compound & symmetry & case & method & result \\
\hline
SnPt$_{2}$S$_{6}$ & C2/m & 2D sheet, 2 layers & PET-OMAD-S+D3(BJ) (machine-learned potential) & energy of cleavage 0.60 J m-2 \\
WSiC$_{2}$ & R3m & substitutional boron on the silicon site, 1 in 7 & optB88-vdW & D(E) averaged from about 0.4 eV below to about 0.4 eV above E$_{F}$ 0.362 states/eV per atom \\